Relaxed structures from a DFT study of interstitial H near the interface of HfO2/SiO2 on Si(001)

They can include metastable forms and reference structures, such as a clean host or a free molecule. Learned potentials proposed many of the starting structures, and made any amorphous part.

A periodic cell (H5Hf33O130Si122, charge +1), relaxed in r2SCAN:
290
Lattice="10.8885 0 0 0 10.8885 0 1.0762 -0.3654 37.9438" pbc="T T T"
O 2.874 2.733 0.119
O 8.341 8.107 0.191
Si 4.053 3.856 0.285
Si 9.473 9.271 0.327
Si 1.618 1.732 0.421
Si 2.017 7.056 0.389
Si 4.117 9.389 0.417
Si 7.213 6.978 0.509
Si 7.525 1.796 0.575
Si 9.195 3.573 0.611
Si 2.843 0.051 1.617
Si 0.26 8.144 1.57
Si 8.485 0.025 1.742
Si 5.687 2.779 1.653
Si 3.044 5.462 1.719
Si 5.643 8.2 1.748
Si 8.32 5.383 1.797
Si 0.12 2.762 1.851
Si 4.284 1.379 2.98
Si 9.792 6.789 3.009
Si 1.548 9.536 3.011
Si 1.573 4.158 3.071
Si 4.354 6.804 3.13
Si 7.038 9.572 3.063
Si 9.801 1.3 3.203
Si 6.939 4.103 3.16
Si 5.635 0.029 4.394
Si 2.939 2.739 4.378
Si 8.361 2.709 4.445
Si 0.226 5.486 4.446
Si 2.926 8.189 4.392
Si 8.412 8.165 4.377
Si 5.656 5.466 4.535
Si 0.269 10.838 4.501
Si 1.617 1.374 5.793
Si 6.992 1.365 5.786
Si 4.26 4.082 5.803
Si 9.743 4.091 5.782
Si 1.578 6.845 5.785
Si 7.065 6.835 5.809
Si 4.293 9.543 5.772
Si 9.744 9.498 5.799
Si 8.37 -0.003 7.117
Si 0.222 2.727 7.137
Si 5.644 2.731 7.14
Si 2.918 5.471 7.137
Si 5.67 8.19 7.143
Si 2.958 0.018 7.165
Si 8.4 5.449 7.167
Si 0.213 8.158 7.166
Si 4.322 1.38 8.526
Si 9.724 1.36 8.48
Si 1.569 4.115 8.495
Si 7.005 4.083 8.5
Si 4.3 6.808 8.496
Si 9.751 6.808 8.54
Si 1.575 9.528 8.503
Si 7.035 9.547 8.507
Si 11.061 -0.024 9.834
Si 2.961 2.783 9.838
Si 5.7 0.025 9.87
Si 8.351 2.706 9.853
Si 5.654 5.445 9.865
Si 11.104 5.442 9.886
Si 2.955 8.178 9.859
Si 8.374 8.178 9.88
Si 1.568 1.378 11.075
Si 9.687 4.084 11.195
Si 1.587 6.82 11.222
Si 6.994 6.817 11.225
Si 4.357 9.536 11.198
Si 7.032 1.357 11.29
Si 4.322 4.103 11.275
Si 9.71 9.535 11.273
Si 2.971 0.084 12.405
Si 11.062 2.653 12.43
Si 2.966 5.511 12.605
Si 8.345 5.463 12.576
Si 5.683 8.183 12.631
Si 11.112 8.171 12.586
Si 8.331 -0.041 12.702
Si 5.681 2.725 12.66
Si 1.527 4.037 13.708
Si 1.672 9.606 13.751
Si 4.284 1.307 13.936
Si 9.789 1.323 13.93
Si 9.734 6.814 13.943
Si 7.017 4.122 14.025
Si 4.254 6.919 14.043
Si 7 9.482 14.161
Si 2.622 2.511 15.058
Si 10.942 5.177 15.076
Si 0.56 0.183 15.168
Si 8.732 2.971 15.183
Si 3.28 8.767 15.224
Si 5.85 5.766 15.301
Si 5.093 10.397 15.252
Si 8.232 7.845 15.463
O 1.57 1.387 15.626
O 9.851 4.078 15.697
O 7.055 6.761 15.783
H 0.851 5.801 16.157
O 3.054 3.341 16.393
O 8.162 2.196 16.51
O 11.194 10.241 16.569
H 5.366 -0.06 16.654
O 5.093 5.404 16.705
O 2.484 8.633 16.692
O 8.896 8.108 16.959
Si 1.276 9.346 17.529
Si 2.578 3.382 17.934
O 6.459 3.56 17.91
Si 7.841 2.723 17.999
O 10.013 5.909 17.964
O 1.051 3.966 18.069
Si 5.285 4.653 18.105
Si 9.778 7.499 18.181
O 11.215 8.238 18.235
O 2.674 1.894 18.541
O 9.203 3.47 18.516
O 3.804 4.212 18.634
Si 10.485 4.494 18.615
O 1.956 10.245 18.698
O 7.431 1.506 18.959
O 5.902 5.593 19.282
Si 2.058 0.761 19.489
O 9.003 7.707 19.631
O 11.447 1.288 19.865
O 6.654 10.072 19.962
Si 7.525 0.543 20.23
O 10.707 4.762 20.192
O 9.119 0.246 20.417
O 2.924 0.597 20.847
Si 6.342 5.193 20.782
Si 10.379 1.033 21.019
O 7.796 4.565 21.074
Si 9.192 7.98 21.216
Hf 5.978 8.797 21.274
O 5.264 4.146 21.433
O 6.325 6.655 21.51
O 7.077 1.205 21.632
O 10.342 8.963 21.588
O 3.241 5.759 21.676
Hf 9.687 4.449 21.772
O 10.004 2.411 21.87
O 4.13 8.236 21.914
O 7.828 8.542 22.02
O 9.343 6.583 22.109
O 2.827 3.153 22.167
Si 3.876 4.365 22.196
O 1.523 7.685 22.165
O 11.043 0.293 22.307
Si 2.992 7.183 22.379
O 5.399 10.264 22.556
Hf 3.131 1.041 22.746
O 11.264 4.786 23.099
Hf 0.688 9.265 23.097
Hf 7.536 6.613 23.293
O 2.583 9.97 23.265
Hf 6.571 0.846 23.507
O 4.888 1.948 23.556
O 1.579 1.807 23.716
O 6.429 4.995 23.842
Hf 10.421 1.543 23.926
O 3.827 4.586 23.862
O 8.828 4.867 23.918
O 8.398 1.988 23.996
O 3.315 7.199 24.057
O 5.852 7.594 24.055
Hf 4.424 9.185 24.1
Hf 1.82 3.821 24.15
Hf 10.425 6.089 24.567
O 8.683 7.486 24.722
O 11.441 7.887 24.654
O 10.633 10.605 24.713
O 6.188 10.151 24.878
Hf 7.499 3.612 25.002
Hf 5.011 5.925 25.005
O 3.7 0.338 25.06
O 10.996 3.041 25.25
O 1.335 5.508 25.386
O 6.563 1.682 25.522
Hf 4.526 2.206 25.676
O 2.699 3.015 25.887
O 5.571 4.018 25.982
Hf 2.11 7.317 25.996
O 3.696 8.765 26.014
O 6.675 6.289 26.332
O 9.768 5.996 26.452
O 3.702 6.055 26.532
O 8.555 9.809 26.457
Hf 6.773 -0.217 26.735
Hf 8.259 7.639 26.7
Hf 10.493 10.372 26.747
O 1.45 0.738 26.847
O 7.997 3.76 26.896
O 1.308 9.12 26.88
Hf 3.041 10.476 26.887
O 9.92 1.405 27.033
Hf 0.957 2.669 27.131
O 4.686 0.922 27.338
O 6.494 8.83 27.546
O 10.001 8.025 27.837
Hf 6.519 4.925 27.897
O 10.401 3.877 28.123
O 1.742 6.797 28.082
O 7.247 1.148 28.175
O 2.247 3.773 28.312
Hf 8.863 2.465 28.35
Hf 10.029 5.819 28.441
O 4.889 3.732 28.525
Hf 3.376 5.453 28.494
O 8.112 6.162 28.48
O 5.229 6.416 28.845
Hf 0.842 8.571 28.93
O 2.777 9.685 28.875
O 10.641 10.328 28.866
Hf 5.594 1.902 29.212
O 0.929 1.878 29.354
O 7.314 3.479 29.39
Hf 5.786 8.348 29.392
O 5.407 10.498 29.641
O 3.725 1.515 29.889
O 10.777 7.007 30.08
O 9.283 1.838 30.233
Hf 2.354 2.984 30.207
O 7.429 8.213 30.343
O 2.82 5.179 30.366
H 9.91 7.231 30.505
Hf 3.612 10.371 30.525
Hf 10.903 0.507 30.575
O 9.587 4.598 30.753
O 4.453 8.5 30.92
O 0.948 9.322 30.879
O 5.89 2.478 31.233
Hf 7.975 3.266 31.38
O 1.948 0.858 31.592
O 1.105 3.689 31.721
Si 7.785 8.423 31.909
O 3.576 3.44 32.01
Si 10.616 4.514 31.982
O 7.093 4.935 32.055
O 9.283 7.876 32.087
O 9.944 0.107 32.292
O 2.438 7.258 32.296
Hf 11.302 7.976 32.315
O 7.543 9.964 32.296
Si 4.865 2.614 32.502
Hf 2.562 5.205 32.468
O 7.879 1.731 32.614
O 11.278 5.878 32.552
O 6.603 7.6 32.748
O 3.206 9.853 32.705
Si 8.465 0.272 32.93
O 4.254 1.141 32.855
O 4.776 5.992 32.943
Si 2.746 0.498 32.992
Hf 4.12 7.99 32.995
O 9.803 3.644 33.113
Si 6.431 5.951 33.088
O 5.459 3.324 33.84
O 11.179 8.858 34.02
O 1.924 0.804 34.306
O 2.458 5.24 34.417
O 8.294 0.089 34.545
O 7.235 5.835 34.497
Si 10.013 3.466 34.772
O 3.451 7.641 34.827
O 11.539 2.909 35.093
O 9.274 7.492 35.236
O 3.507 2.545 35.31
O 8.809 2.532 35.267
O 9.674 4.943 35.326
Si 5.134 2.804 35.377
Si 10.749 8.187 35.437
O 6.223 1.578 35.504
Si 1.976 1.967 35.456
Si 8.508 6.077 35.497
Si 2.464 6.482 35.456
Si 7.837 1.259 35.57
O 11.841 7.025 35.679
O 5.457 3.811 36.616
O 10.82 9.248 36.67
O 1.89 1.258 36.905
O 2.856 5.907 36.915
O 7.86 6.026 36.977
O 8.176 0.784 37.062
H 5.84 9.592 37.146
H 10.749 3.621 37.219
O 4.108 7.889 37.877

A periodic cell (H5Hf33O130Si122, charge +1), relaxed in r2SCAN:
290
Lattice="10.8885 0 0 0 10.8885 0 1.0762 -0.3654 37.9438" pbc="T T T"
O 2.866 2.742 0.11
O 8.322 8.115 0.167
Si 4.054 3.856 0.278
Si 9.458 9.28 0.254
Si 1.598 1.757 0.412
Si 1.998 7.049 0.383
Si 4.096 9.383 0.403
Si 7.527 1.802 0.535
Si 7.195 6.991 0.505
Si 9.187 3.59 0.596
Si 0.24 8.158 1.536
Si 2.823 0.056 1.594
Si 5.686 2.772 1.633
Si 8.483 0.028 1.703
Si 3.039 5.464 1.711
Si 5.629 8.212 1.744
Si 0.105 2.778 1.85
Si 8.307 5.393 1.787
Si 4.274 1.379 2.96
Si 9.783 6.801 2.99
Si 1.53 9.54 2.99
Si 7.035 9.585 3.043
Si 6.93 4.102 3.145
Si 1.568 4.166 3.066
Si 4.345 6.809 3.123
Si 9.787 1.3 3.184
Si 5.628 0.035 4.379
Si 2.932 2.74 4.366
Si 8.352 2.709 4.432
Si 0.217 5.497 4.433
Si 2.912 8.194 4.378
Si 8.403 8.172 4.363
Si 5.647 5.466 4.524
Si 0.257 10.842 4.487
Si 1.609 1.376 5.781
Si 6.982 1.369 5.777
Si 4.252 4.083 5.795
Si 9.736 4.095 5.768
Si 7.058 6.838 5.796
Si 1.568 6.851 5.778
Si 4.285 9.546 5.758
Si 9.734 9.502 5.79
Si 8.36 0 7.11
Si 0.215 2.731 7.127
Si 5.636 2.734 7.134
Si 2.909 5.474 7.129
Si 5.661 8.191 7.132
Si 2.95 0.02 7.155
Si 8.393 5.452 7.157
Si 0.204 8.163 7.16
Si 4.314 1.381 8.52
Si 9.716 1.363 8.473
Si 1.561 4.117 8.489
Si 6.998 4.086 8.495
Si 4.293 6.81 8.49
Si 9.743 6.81 8.534
Si 1.569 9.531 8.497
Si 7.026 9.547 8.502
Si 11.054 -0.021 9.829
Si 8.345 2.708 9.85
Si 2.954 2.784 9.835
Si 5.691 0.026 9.867
Si 5.647 5.447 9.862
Si 11.095 5.444 9.883
Si 2.947 8.18 9.856
Si 8.365 8.177 9.878
Si 1.561 1.379 11.073
Si 9.68 4.085 11.196
Si 1.581 6.821 11.22
Si 6.987 6.816 11.227
Si 4.35 9.537 11.198
Si 7.025 1.358 11.287
Si 4.316 4.104 11.274
Si 9.703 9.535 11.27
Si 2.962 0.083 12.407
Si 11.058 2.654 12.43
Si 2.96 5.513 12.606
Si 8.337 5.459 12.583
Si 5.676 8.184 12.633
Si 11.105 8.171 12.586
Si 8.325 -0.041 12.699
Si 5.675 2.726 12.662
Si 1.524 4.037 13.711
Si 1.665 9.605 13.757
Si 4.277 1.308 13.938
Si 9.786 1.321 13.927
Si 9.73 6.812 13.946
Si 7.011 4.115 14.04
Si 4.246 6.92 14.047
Si 6.995 9.483 14.163
Si 2.616 2.511 15.065
Si 10.936 5.175 15.081
Si 0.554 0.183 15.173
Si 8.734 2.961 15.192
Si 3.272 8.769 15.233
Si 5.842 5.768 15.307
Si 5.087 10.398 15.253
Si 8.229 7.844 15.468
O 1.564 1.389 15.631
O 9.848 4.074 15.705
O 7.05 6.762 15.785
H 0.846 5.795 16.163
O 3.046 3.336 16.406
O 8.193 2.169 16.526
O 11.188 10.248 16.58
H 5.36 -0.056 16.655
O 5.086 5.421 16.717
O 2.479 8.644 16.705
O 8.89 8.101 16.969
Si 1.27 9.354 17.543
Si 2.581 3.377 17.949
O 6.453 3.543 17.851
Si 7.838 2.718 17.998
O 10.023 5.908 17.977
O 1.051 3.957 18.094
Si 5.292 4.639 18.098
Si 9.774 7.497 18.192
O 11.206 8.247 18.249
O 9.188 3.48 18.533
O 2.687 1.893 18.565
O 3.812 4.21 18.641
Si 10.482 4.491 18.628
O 1.946 10.251 18.718
O 7.407 1.536 18.994
O 5.949 5.542 19.283
Si 2.072 0.762 19.517
O 8.994 7.69 19.645
O 0.582 1.308 19.905
O 6.661 10.087 19.988
O 10.696 4.759 20.209
Si 7.528 0.562 20.256
O 9.129 0.287 20.418
Si 6.334 5.188 20.805
O 2.942 0.584 20.872
Si 10.387 1.057 21.044
O 7.79 4.607 21.192
Si 9.186 7.977 21.228
Hf 5.975 8.811 21.292
O 5.249 4.143 21.442
O 6.284 6.667 21.501
O 10.329 8.976 21.573
O 7.09 1.198 21.671
O 3.233 5.757 21.672
Hf 9.719 4.469 21.815
O 10.028 2.432 21.909
O 4.134 8.245 21.937
O 7.82 8.531 22.036
O 9.351 6.597 22.145
O 1.54 7.718 22.107
O 2.809 3.143 22.173
Si 3.855 4.359 22.197
O 11.026 0.289 22.329
Si 2.99 7.185 22.372
O 5.398 10.265 22.602
Hf 3.165 1.033 22.774
O 11.26 4.856 23.142
Hf 0.694 9.259 23.072
Hf 7.514 6.574 23.269
O 2.583 9.967 23.291
Hf 6.586 0.828 23.548
O 4.923 1.976 23.568
O 1.59 1.779 23.732
O 6.423 4.984 23.849
O 3.799 4.578 23.864
Hf 10.424 1.507 23.962
O 8.413 1.959 24.017
O 8.846 4.861 24
O 3.289 7.179 24.052
O 5.833 7.567 24.065
Hf 4.426 9.169 24.126
Hf 1.791 3.798 24.158
O 11.436 7.858 24.595
Hf 10.386 6.119 24.668
O 10.593 10.56 24.748
O 8.598 7.394 24.774
O 6.292 10.11 24.926
O 3.788 0.327 25.029
Hf 7.492 3.587 25.005
Hf 4.971 5.905 25
O 11.005 3.009 25.265
O 1.266 5.456 25.432
O 6.583 1.668 25.546
Hf 4.558 2.217 25.691
O 2.718 3.01 25.885
O 5.585 4.013 25.973
Hf 2.055 7.262 26
O 3.643 8.763 26.014
O 6.587 6.288 26.351
O 3.694 6.092 26.56
O 9.98 6.638 26.73
Hf 8.081 7.557 26.729
O 8.637 9.643 26.738
Hf 6.818 -0.238 26.798
O 1.484 0.715 26.784
Hf 10.569 10.41 26.807
O 8.067 3.82 26.858
Hf 3.103 10.5 26.882
O 1.282 9.016 26.977
O 9.963 1.397 27.087
Hf 1.02 2.679 27.169
O 4.728 0.906 27.325
O 6.33 8.862 27.584
Hf 6.539 4.891 27.937
O 1.505 6.588 27.929
O 7.31 1.201 28.147
O 10.449 3.93 28.083
O 2.28 3.785 28.328
Hf 8.915 2.512 28.369
O 8.202 6.241 28.417
O 4.946 3.706 28.491
Hf 3.364 5.542 28.548
Hf 10.169 5.837 28.648
O 5.358 6.308 28.878
O 2.888 10.015 28.888
O 10.704 10.091 28.869
Hf 1.301 8.502 29.03
Hf 5.646 1.901 29.237
O 0.956 1.832 29.284
O 7.38 3.524 29.402
Hf 5.57 8.3 29.403
O 3.22 7.541 29.474
O 5.463 -0.226 29.677
O 3.773 1.64 29.937
O 10.886 7.226 29.934
O 9.349 1.861 30.217
Hf 2.329 2.998 30.237
O 7.241 8.161 30.318
O 2.784 5.088 30.388
H 3.156 7.388 30.444
Hf 10.949 0.423 30.512
Hf 3.71 10.555 30.632
O 9.666 4.667 30.674
O 1.144 9.389 30.91
O 4.645 8.787 31.154
O 5.939 2.52 31.25
Hf 8.01 3.301 31.407
O 1.929 0.923 31.595
O 1.098 3.676 31.771
Si 7.659 8.425 31.861
O 3.583 3.45 32.046
Si 10.647 4.561 31.954
O 7.097 4.962 32.066
O 2.535 7.264 32.15
O 9.151 7.908 32.093
Hf 11.121 7.976 32.11
O 9.918 -0.016 32.177
O 7.458 9.985 32.228
Si 4.873 2.612 32.488
Hf 2.618 5.235 32.495
O 11.309 5.935 32.476
O 7.952 1.722 32.565
O 4.232 1.117 32.758
O 6.538 7.611 32.792
O 3.116 9.878 32.834
Si 8.456 0.226 32.857
Si 2.685 0.526 33.015
O 4.735 5.986 32.967
O 9.753 3.735 33.066
Si 6.392 5.962 33.102
Hf 4.083 8.056 33.063
O 5.477 3.287 33.836
O 11.157 8.719 33.92
O 1.862 0.887 34.306
O 2.37 5.237 34.427
O 8.3 0.073 34.481
O 7.163 5.819 34.523
Si 9.976 3.503 34.736
O 3.35 7.634 34.854
O 11.505 2.976 35.074
O 8.789 2.529 35.188
O 9.2 7.498 35.217
O 3.503 2.56 35.294
O 9.613 4.955 35.323
Si 5.14 2.785 35.374
Si 10.698 8.158 35.367
Si 7.843 1.24 35.516
O 6.22 1.546 35.486
Si 1.947 2.041 35.454
Si 8.446 6.088 35.499
Si 2.374 6.47 35.477
O 11.753 6.992 35.736
O 5.47 3.791 36.608
O 10.771 9.25 36.59
O 1.854 1.33 36.9
O 2.812 5.887 36.921
O 8.208 0.792 37.01
O 7.816 6.032 36.987
H 5.821 9.583 37.131
H 10.749 3.644 37.21
O 4.099 7.872 37.862

A periodic cell (H5Hf33O130Si122, charge +1), relaxed in HSE06:
290
Lattice="10.8885 0 0 0 10.8885 0 1.0762 -0.3654 37.9438" pbc="T T T"
O 2.842 2.718 0.134
O 8.315 8.099 0.205
Si 4.019 3.84 0.287
Si 9.446 9.261 0.313
Si 1.588 1.721 0.431
Si 1.991 7.057 0.401
Si 4.089 9.387 0.433
Si 7.187 6.972 0.513
Si 7.491 1.794 0.588
Si 9.161 3.567 0.627
Si 2.817 0.049 1.63
Si 0.232 8.145 1.573
Si 8.461 0.017 1.734
Si 5.656 2.778 1.665
Si 3.019 5.455 1.719
Si 8.293 5.381 1.807
Si 5.62 8.195 1.753
Si 0.092 2.758 1.857
Si 4.258 1.377 2.987
Si 9.77 6.788 3.01
Si 1.52 9.533 3.015
Si 1.549 4.155 3.071
Si 4.332 6.796 3.131
Si 7.017 9.569 3.061
Si 9.774 1.292 3.199
Si 6.911 4.102 3.165
Si 5.616 0.027 4.39
Si 2.915 2.74 4.378
Si 8.338 2.706 4.438
Si 0.204 5.485 4.443
Si 2.905 8.186 4.387
Si 8.392 8.164 4.375
Si 5.633 5.466 4.539
Si 0.245 10.837 4.501
Si 1.596 1.374 5.79
Si 6.971 1.364 5.779
Si 4.239 4.081 5.802
Si 9.722 4.089 5.773
Si 1.558 6.845 5.78
Si 7.047 6.836 5.806
Si 4.274 9.541 5.764
Si 9.723 9.497 5.796
Si 8.352 -0.001 7.108
Si 0.204 2.73 7.128
Si 5.627 2.731 7.132
Si 2.9 5.474 7.13
Si 5.653 8.192 7.134
Si 2.942 0.019 7.155
Si 8.385 5.45 7.159
Si 11.085 8.159 7.158
Si 4.307 1.38 8.516
Si 9.707 1.363 8.468
Si 1.552 4.118 8.484
Si 6.99 4.083 8.489
Si 4.285 6.811 8.485
Si 9.736 6.809 8.53
Si 1.561 9.53 8.491
Si 7.019 9.55 8.496
Si 11.048 -0.019 9.817
Si 8.339 2.71 9.84
Si 2.948 2.788 9.823
Si 5.641 5.449 9.848
Si 2.944 8.184 9.846
Si 5.687 0.028 9.859
Si 11.093 5.447 9.874
Si 8.361 8.181 9.865
Si 1.555 1.382 11.055
Si 9.677 4.089 11.179
Si 1.579 6.826 11.205
Si 6.981 6.821 11.205
Si 4.348 9.538 11.186
Si 7.021 1.362 11.275
Si 4.31 4.109 11.257
Si 9.699 9.541 11.253
Si 2.963 0.092 12.383
Si 11.054 2.658 12.41
Si 5.671 2.734 12.639
Si 2.962 5.522 12.587
Si 8.335 5.472 12.553
Si 5.677 8.185 12.616
Si 11.104 8.181 12.562
Si 8.325 -0.035 12.681
Si 1.523 4.046 13.681
Si 1.666 9.614 13.726
Si 4.275 1.316 13.911
Si 9.782 1.33 13.907
Si 9.726 6.825 13.913
Si 7.011 4.131 13.999
Si 4.252 6.922 14.032
Si 6.998 9.485 14.137
Si 2.618 2.526 15.036
Si 10.931 5.187 15.04
Si 0.561 0.197 15.14
Si 8.724 2.982 15.155
Si 3.279 8.777 15.193
Si 5.09 10.403 15.214
Si 5.858 5.773 15.289
Si 8.237 7.855 15.445
O 1.564 1.405 15.588
O 9.837 4.093 15.65
O 7.059 6.774 15.751
H 0.828 5.806 16.13
O 3.047 3.354 16.372
O 8.166 2.216 16.49
O 11.205 10.262 16.544
H 5.362 -0.059 16.617
O 5.136 5.402 16.705
O 2.492 8.658 16.665
O 8.903 8.107 16.942
Si 1.289 9.372 17.503
Si 2.591 3.406 17.915
O 6.476 3.55 17.927
Si 7.869 2.732 17.985
O 10.04 5.937 17.981
O 1.073 4.002 18.064
Si 5.316 4.655 18.108
Si 9.792 7.526 18.171
O 11.225 8.27 18.209
O 2.676 1.92 18.524
O 9.226 3.495 18.482
O 3.826 4.223 18.611
Si 10.505 4.515 18.613
O 1.971 10.271 18.669
O 7.493 1.504 18.945
O 5.935 5.584 19.291
Si 2.07 0.781 19.467
O 9.03 7.755 19.625
O 0.57 1.296 19.851
O 6.687 10.086 19.967
Si 7.551 0.56 20.23
O 10.717 4.754 20.194
O 9.14 0.266 20.453
O 2.935 0.623 20.824
Si 6.38 5.199 20.795
Si 10.412 1.049 21.023
O 7.824 4.562 21.1
Si 9.204 7.996 21.216
Hf 6.01 8.801 21.268
O 5.285 4.169 21.442
O 6.364 6.665 21.513
O 7.079 1.228 21.618
O 10.349 8.967 21.627
O 3.261 5.786 21.674
Hf 9.724 4.487 21.795
O 10.05 2.429 21.882
O 4.17 8.254 21.919
O 7.85 8.555 22.034
O 9.332 6.591 22.084
O 1.571 7.733 22.146
O 2.842 3.184 22.166
Si 3.894 4.392 22.189
O 11.094 0.308 22.299
Si 3.026 7.211 22.376
O 5.443 10.259 22.564
Hf 3.125 1.062 22.723
O 11.281 4.837 23.143
Hf 0.712 9.264 23.11
Hf 7.578 6.638 23.318
O 2.613 9.994 23.275
Hf 6.584 0.863 23.493
O 4.881 1.935 23.548
O 1.598 1.845 23.719
O 3.853 4.613 23.849
Hf 10.446 1.575 23.902
O 6.476 5.012 23.851
O 8.414 1.998 23.992
O 8.861 4.876 23.955
O 3.347 7.224 24.054
O 5.884 7.606 24.067
Hf 4.46 9.208 24.11
Hf 1.85 3.854 24.156
Hf 10.428 6.054 24.711
O 11.461 7.854 24.652
O 10.633 10.639 24.697
O 8.713 7.434 24.805
O 6.25 10.161 24.878
Hf 7.513 3.612 25.013
Hf 5.049 5.928 24.996
O 3.736 0.333 25.087
O 11.006 3.086 25.237
O 6.572 1.69 25.506
O 1.367 5.504 25.457
Hf 4.536 2.198 25.674
O 2.716 3.03 25.879
O 5.592 4.016 25.971
Hf 2.163 7.337 25.988
O 3.707 8.793 26.026
O 6.689 6.296 26.365
O 3.748 6.022 26.506
O 9.795 6.029 26.622
O 8.652 9.721 26.557
Hf 6.872 -0.249 26.723
Hf 10.553 10.479 26.739
O 1.473 0.794 26.842
Hf 8.302 7.557 26.803
O 7.99 3.763 26.915
O 1.265 9.134 26.873
Hf 3.048 10.497 26.911
O 9.924 1.477 27.006
Hf 0.943 2.73 27.12
O 4.674 0.951 27.355
O 6.483 8.864 27.568
Hf 6.499 4.903 27.901
O 1.993 6.958 28.05
O 7.249 1.139 28.164
O 10.377 3.898 28.175
O 9.973 7.847 28.21
O 2.23 3.803 28.305
Hf 8.854 2.474 28.368
O 4.876 3.742 28.54
Hf 3.404 5.483 28.47
O 8.013 6.138 28.563
Hf 9.923 5.791 28.733
O 10.642 10.336 28.823
O 5.207 6.427 28.864
Hf 0.862 8.543 28.934
O 2.762 9.76 28.895
Hf 5.575 1.876 29.203
O 0.896 1.884 29.364
O 7.297 3.456 29.402
Hf 5.748 8.367 29.395
O 5.397 10.544 29.672
O 3.696 1.548 29.897
O 11.327 6.747 30.102
Hf 2.309 3.004 30.181
H 1.27 6.202 30.187
O 9.256 1.85 30.254
O 2.653 5.251 30.336
O 7.373 8.237 30.349
Hf 3.609 10.415 30.548
Hf 10.868 0.474 30.566
O 9.583 4.634 30.765
O 4.416 8.528 30.917
O 11.706 9.291 30.866
O 5.875 2.455 31.24
Hf 7.934 3.225 31.404
O 1.896 0.81 31.589
O 1.086 3.671 31.734
O 3.585 3.49 31.934
Si 7.742 8.392 31.912
Si 10.6 4.488 32.011
O 7.062 4.899 32.086
O 9.213 7.809 32.1
O 9.897 0.092 32.28
O 2.404 7.238 32.301
Hf 11.186 7.905 32.266
O 7.512 9.925 32.334
Si 4.822 2.617 32.478
Hf 2.556 5.203 32.503
O 7.837 1.693 32.626
O 11.254 5.828 32.621
O 6.546 7.572 32.732
O 3.189 9.853 32.718
O 4.169 1.164 32.818
Si 8.433 0.239 32.944
O 4.734 5.975 32.942
Si 2.685 0.48 32.995
Hf 4.073 7.984 32.989
O 9.765 3.604 33.107
Si 6.391 5.933 33.095
O 5.391 3.303 33.836
O 11.135 8.789 33.989
O 1.873 0.79 34.311
O 2.444 5.229 34.44
O 7.186 5.839 34.509
O 8.271 0.071 34.56
Si 9.973 3.441 34.775
O 3.429 7.633 34.828
O 11.497 2.889 35.104
O 9.247 7.463 35.249
O 3.464 2.513 35.315
O 8.773 2.508 35.266
O 9.618 4.916 35.312
Si 5.09 2.776 35.375
Si 10.723 8.159 35.422
O 6.187 1.559 35.485
Si 1.933 1.943 35.468
Si 8.467 6.062 35.502
Si 2.445 6.483 35.467
Si 7.799 1.241 35.575
O 11.822 7.013 35.693
O 5.417 3.775 36.615
O 10.789 9.223 36.655
O 1.859 1.24 36.916
O 2.839 5.915 36.925
O 7.835 6.011 36.987
O 8.123 0.796 37.076
H 10.703 3.615 37.232
H 5.808 9.59 37.16
O 4.078 7.893 37.9
